ZrTa3Ge4 [Pm-3m, no. 221], without spin polarization
functional: r2SCAN
mean atomic volume: 18 Å3/atom

HfTi7N8 [Fm-3m]
functional: r2SCAN+rVV10
mean atomic volume: 10 Å3/atom